Simulation summary

clean (111) surface of Ir, reaction MoOCl4 → MoOCl3* + Cl* (dissociative adsorption), 1.02 nm² slab cell by RPBE//r2SCAN+rVV10 (remark: r2SCAN+rVV10 missed its lab check on barriers; a higher saddle may lie on the way; a lower path may exist; the saddle covers only a later part of the step; the saddle covers only part of the step) => energy barrier of the reverse step 0.29 eV
substitutionally Al-doped MgZnO₂ (Pmc21, 6.25% of Zn sites, 1.3×10²¹ cm⁻³), atomically ordered alloy, neutral dopants on a regular lattice, r2SCAN cell of the dopant-free crystal, SOC off by LAK on r2SCAN geometries (remark: not checked against measurements) => height of the Fermi level above the conduction band bottom for rigid-band doping of the pure crystal to the same free-electron density 1.084 eV, rigid-band DOS at E_F of the host at the same n-type carrier concentration 2.3e+21 per eV per cm³
adsorbate-free monoclinic HfO₂(1̄11), one impact of a neutral 25 eV Ar atom, at 30° polar incidence onto a 0 K slab, trajectory passing 0.55 Å from Hf 1.2 Å below the top and 1.68 Å from O 0.6 Å below the top, depths measured from the host's highest atom, positive downward, negative above by r2SCAN molecular dynamics (remark: one trajectory, not a mean) => lattice kinetic energy of the slab at time 121.5 fs 4.17 eV
InGaZnO₄ quenched into the amorphous state at 3 K ps⁻¹, O atom (bonded to 2 In and 1 Ga; to 2 In, 1 Ga and 1 Zn without the defect; 3.45 Å from the defect) at interstitial H (charge +1; as a hydroxyl; nearest metals Zn at 2.3 Å, Zn at 2.4 Å, Zn at 2.5 Å, Ga at 2.6 Å and In at 2.9 Å) by HSE06 on r2SCAN geometries (remark: such values missed their lab check; a learned potential made the glass; includes a lasting rearrangement of the glass) => ¹⁷O QCC (C_Q) -4.81 MHz
clean InAs(111)B-2×2, reaction H2O(g) → OH* + H* (dissociative adsorption) at two atoms of one trimer (bare As and bare As), 1.92 nm² cell by HSE06-D3(BJ)//r2SCAN+rVV10 (remark: not checked against measurements) => adsorption energy prior to reaction, negative for binding -0.29 eV, overall reaction energy, from the separated reactants to the product 0.47 eV
trigonal LiNbO₃, Fᵢ by G0W0@r2SCAN + r2SCAN relaxation energies (remark: a lower state may be missing; the guest may have taken a host atom's site; the host's gap is unsure; the carriers probably lie mostly on the host's atoms; not converged with the cell's size; not checked against measurements) => charge-state transition level (2+/+) referenced to the VBM 1.29 eV
Ta_i in CDO (SiCOH), CH3/Si = 2/3, total cell charge 0, mean over cells of the lowest-energy site by r2SCAN (remark: not checked against measurements; the glass is a bond-switching model) => solution energy relative to bulk Ta 3.97 eV, solution energy referenced to the isolated Ta atom -3.95 eV
substitutional H on an O site in amorphous indium silicon oxide (In/Si = 5/1), 5 sites averaged, 4 In around the site by HSE06 (remark: a learned potential made the glass; not checked against measurements) => energy of reaction per H for incorporation of H from H₂ gas into the vacancy, q = 0 before and +1 after filling, E_F at CBM (negative = exothermic) -0.23 eV
hydroxyl-covered MgO(111) with a starting bridging OH coverage of 13.1 nm⁻², after ligand exchange of 13.1 OH per nm² for Br, lateral cell area of 0.92 nm² by r2SCAN+rVV10 (remark: a rebuilt layer, which a real surface needn't reach) => Bader charge before modification (mean), lifted surface Mg bonded to 4 added Br 1.75 e, mean Bader charge after the modification, lifted surface Mg bonded to 4 Br of the added atoms 1.70 e
4H-SiC(0001):OH, with a 1:1 ratio of OH to top-layer Si atoms, ordered monolayer of the aminosilane C10H16F9NSi (O-H* + R-SiMe2(NMe2) → O-SiMe2R* + HNMe2, R = 1H,1H,2H,2H-perfluorohexyl) by rev-vdW-DF2 (remark: this kind of calculation missed its lab check; on the hexagonally stacked one of this polytype's two terraces) => grafting density σ with minimum energy per molecule (σ = 2.04, 2.44 or 3.05) 2.04 molecules/nm²
(111) face of bare palladium, ordered monolayer of the carboxylic acid C5H10O2 (R-COOH → RCOO* + ½ H2, R = butyl), molecular coverage 5.09 nm⁻², 1 per periodic cell by rev-vdW-DF2 (remark: r2SCAN+rVV10's magnetism here may be an artefact) => tail gauche bond count 0 per cell, average number of bonds formed with the substrate 2 per molecule, average length of the bonds between the molecule's oxygen and surface palladium 2.09 angstrom
thermal ALD of PtSi on Si-terminated PtSi(011) (b < a < c setting) using Pt(CH₂CHCH₂)₂ followed by Si₂H₆, doses: 10 Pa for 2 s then 100 Pa for 10 s, with 5 s purges by a mean-field microkinetic model on optB88-vdW//rev-vdW-DF2 (worse than guessing on published processes) (remark: this model missed its lab check; growth from the precursor alone may be false; the model has no sink for the precursor's carbon, so any that stays limits growth; no sign that the precursor is stable; saturation is unsure, as dense layers rebuild the surface; a dose's limit may be the assumed depth at some temperatures; near this end, a gap in growth may be false, as a full layer can jam in the model) => high-temperature end of the ALD window for a scan from 50 to 400 °C 175 °C
intermediate of the gas-phase reaction Mo(N(CH3)2)4 + cyclo[NHSiH2NHSiH2] → Mo(NHSiH2NHSiH2N(CH3)2)(N(CH3)2)3, singlet, whose only reacting bonds are the old Mo-N and the old Si-N and the new Si-N, off the path; second reactant: a molecular model of a silazane ring of two Si; surface modeled: silicon nitride by r2SCAN-D4//ωB97X-D3(BJ) (remark: not checked against measurements; a structure keeps a stray imaginary mode) => relative enthalpy at 298 K (vs. separated reactants) -38.1 kJ mol⁻¹
TiSi in Pnma, #62, Pd impurity, chemical potentials bounded by the elemental phases or spontaneous vacancy formation, competing compounds not considered by RPBE on r2SCAN geometries (remark: the same calculation in r2SCAN missed its lab check) => equilibrium E_a for Ti-vacancy-assisted diffusion from the ground-state site, Ti-rich 7.92 eV, equilibrium E_a for Ti-vacancy-assisted diffusion from the ground-state site, Si-rich 4.26 eV
cubic Y2O3 in Ia-3, Ni on Y's site, on the Y site with 6 O neighbours at a mean 2.28 Å, net spin 1 μB at charge -2 and 0 μB at charge -3, in a metastable form at charge -2 by HSE06 (remark: it has rearranged away from the named sites) => charge-state transition level (2-/3-) referenced to the VBM 5.21 eV, charge-state transition level (2-/3-) under the CBM 0.45 eV
α-quartz GeO2 in P3121, Cl migration by the vacancy mechanism, path: the lowest for long-range travel along one line, on O's site, paired with a vacancy of O, charge +3 by PBEsol (remark: the pair may not be bound; a rival form or path lies close; depends on the cell's size; not checked against measurements) => migration volume ΔV_m = ∂E_m/∂P -19.8 Å^3, slope of migration energy vs. tensile biaxial strain in the (001) plane 27 meV/%, min. dE_m/dε over orientations (uniaxial stress ∥ [100], tensile ε > 0) -77 meV/%, (∂E_m/∂ε)_max over orientations, uniaxial stress along [100], tension positive 73 meV/%
SnSSe-over-ZrS₂ heterostructure (S-Sn-Se upward) with a top-layer displacement of 7/12 along the long cell diagonal relative to AbC CbA stacking, stacking written bottom to top (capitals = anions), both layers on one strained lattice, AbC AcB at 1/3 by r2SCAN+rVV10 (remark: not checked against measurements) => energy referenced to the AbC AcB stacking order 15.76 meV per unit cell, interlayer distance between facing atomic planes 3.133 angstrom, electrostatic potential offset between vacuum plateaus (top minus bottom) 291.7 mV
a-SrTiO₃, reaction Ti-O + HF → Ti-F + H-O of one molecule with one Ti-O bond, at one 1.84 Å bond picked for a low product, with the attacked Ti bonded to 5 O, and the leaving O to 1 Ti and 4 Sr at angles of 89°, 95°, 105° and 159° to the bond, before the molecule comes by r2SCAN+rVV10 (remark: a learned potential made the glass) => q_Bader(attacked Ti) 2.22 e, Bader effective charge of the departing O atom -1.30 e
Cu in Fm3̄m, #225, Co_Cu-B_i pair, separated by 4.04 Å, 1 host atom adjacent to both, 6 Cu around B, 108-site supercell by r2SCAN => relaxation volume difference ΔΩ_rel (pair minus sum of isolated defects) 0.0 Å^3, maximum host-atom displacement 0.16 angstrom, QTAIM atomic charge q(Co) 0.19 e, nearest Co–Cu separation 2.47 angstrom, off-centre shift of cobalt relative to its lattice site 0.04 angstrom, QTAIM atomic charge q(B) -0.25 e
silanol-terminated SiO₂ (α-cristobalite, (101) face) with 4.9 single ≡Si–OH sites per nm², C atom (bonded to H, 2 C and Sr; one of 10 alike) of intact adsorbed SrCp2, adsorbate coverage of 0.61 per nm² by HSE06 ΔSCF on r2SCAN+rVV10 geometries (remark: not checked against measurements) => core-level C 1s binding-energy shift (relative to C bonded to H, 2 C and Sr in gaseous SrCp2) -1.17 eV
uncoated RuAl(110) substrate, ordered monolayer of the phosphonic acid C8H19O3P (R-PO(OH)2 → RPO3H* + ½ H2, R = octyl), molecular coverage 3.99 nm⁻², 1 per periodic cell by BEEF-vdW on rev-vdW-DF2 geometries (remark: not checked against measurements; r2SCAN+rVV10's magnetism here may be an artefact) => SAM formation energy per molecule vs the unfunctionalized surface and gas-phase precursor (negative if exothermic) -1.88 eV, work function Φ of the uncoated substrate 4.90 eV
gaseous AsH(OiPr)2, name: diisopropoxyarsine by ωB97M-V//ωB97X-D3(BJ) => As 4p weight in the excess-electron MO of the relaxed anion 74 %, O 2p weight in the excess-electron MO of the relaxed anion 23 %, √⟨r²⟩ of the excess-electron orbital at the anion's equilibrium structure 1.8 angstrom
interstitial Ag in a-SiCN:H with 39 at.% H, most stable site in each amorphous cell, cell-averaged by r2SCAN (remark: not checked against measurements; the glass is a bond-switching model) => charge-state transition level (+/-) referenced to the VBM 1.84 eV
CH₂C(CH)O on Al/Cu-terminated η2-CuAl(001) (axis setting b < c < a) by r2SCAN+rVV10//rev-vdW-DF2 (remark: the same calculation in rev-vdW-DF2 missed its lab check) => energy of formation from CH₄(g), H₂O(g) and H₂(g) 2.57 eV
the third transition state in the aqueous cleavage of the Ge-H bond of GeH3-H by OH⁻ with N(CH3)4⁺, 3 further explicit waters, etchant at 1 mol/L, its parts already together, associative path; at this point: H transfer by ωB97M-V/SMD//B3LYP-D4 (remark: a structure keeps a stray imaginary mode) => IAO charge on the central Ge atom 0.78 e, IAO charge on the leaving H -0.46 e
single Ni adatom on Si(100)-(2×1), with one OH and one H on each dimer, and every OH on the same side of the row by transition-state theory on r2SCAN+rVV10 (remark: this method missed its lab check on barriers; the search for paths was incomplete; it lies within the top layers, so is no ordinary adatom; the saddle lies beneath the surface) => single-path hopping rate in the most favourable direction at 25 °C 0.31 s⁻¹, single-path hopping rate in the most favourable direction at 100 °C 140 s⁻¹, single-path hopping rate in the most favourable direction at 250 °C 140000 s⁻¹, single-path hopping rate in the most favourable direction at 400 °C 6.4e+06 s⁻¹
Fe(C₇H₄F₆P)₂ in solid form, molecular crystal, SG C2/c, 2 f.u./primitive cell by r2SCAN+rVV10//rev-vdW-DF2 (remark: the same calculation in rev-vdW-DF2 missed its lab check on differences between like compounds) => ΔE_sub (static, no vibrations) 131.5 kJ mol⁻¹, ΔH_sub(298 K) 126.7 kJ mol⁻¹
bare Pt(111) slab, recoil ejection of Pt from the surface, θ = 0° kick along the outward normal to the uppermost atom (Pt, 9 Pt-Pt bonds), 0.80 nm² cell, 0 K by r2SCAN molecular dynamics (remark: not checked against measurements; r2SCAN probably overstates the slab's magnetism) => outward kinetic energy of escaped platinum (estimated, 7.781 eV recoil) 0.30 eV, outward kinetic energy of escaped platinum (estimated, 10.18 eV recoil) 2.80 eV
amorphous indium zinc oxide with an atomic In:Zn ratio of 2:1, In atom (with a share of the trapped electrons; neighbours O at 2.16, 2.17 and 2.19 Å; H at 1.91 Å; nearest metal In at 2.91 Å; 1.56 Å from the defect) at an O vacancy with one H 2.5 Å away (charge -1; as H on metal; the missing O was bonded to 4 In; the metals nearest to the vacant site are In at 1.6 Å, In at 1.9 Å, In at 2.4 Å, In at 2.6 Å and Zn at 3.6 Å) by LAK on r2SCAN geometries (remark: such values missed their lab check, which had only other elements; a learned potential made the glass; it may ionize in a larger cell; metals trap two of the electrons, and in HSE06 such forms are almost never as stable as charge +1) => C_Q(¹¹⁵In) 171 MHz, quadrupole asymmetry parameter η 0.42
w-AlN, Zr_Al-Zr_Al complex, charge -2, atom: Zr with 5 N at 2.14 to 2.73 Å and 1 Zr at 2.74 Å, part of the defect by HSE06 ΔSCF on r2SCAN geometries (remark: such values missed their lab check, which had only other elements; less sure, as charge may have moved towards the hole) => Zr 3d core-level binding energy shift relative to substitutional Zr on the Al site in charge state +1 -4.84 eV
H_i near the a-Al₂O₃/1L-WSe₂ interface, ML WSe₂, d = 0.4 Å from interface 2, coordinated by 1 O for q = +1 and by 1 Al for q = -1 by HSE06+D3(BJ) (remark: one site in one model; one charge is only metastable; includes a wider rearrangement of the stack; not converged with the cell's size; its depth differs with its charge; this method missed its lab check; includes rebonding) => vertical trap level above E_V of monolayer WSe₂ for charge 0 to +1 0.17 eV, energy gained by relaxing the defect in charge state +1 from the geometry of charge state 0 2.50 eV, ΔQ = (Σ m_i ΔR_i²)^½ between charge states +1 and 0 12.2 amu^½ Å
amorphous Ga-Zn oxide (Ga:Zn = 2:1), Ga atom (neighbours O at 1.81, 1.84, 1.84 and 1.89 Å; nearest metal Zn at 2.87 Å; 3.58 Å from the defect) at interstitial H (charge +1; as a hydroxyl; nearest metals Zn at 2.4 Å, Ga at 2.4 Å, Ga at 2.6 Å, Zn at 2.6 Å and Ga at 2.8 Å) by r2SCAN ΔSCF (remark: not checked against measurements; a learned potential made the glass; includes a lasting rearrangement of the glass; without the cell's charged background, about 0.2 eV higher per unit of positive charge) => gallium 2p core-level binding energy minus its mean value in the film without defects 0.11 eV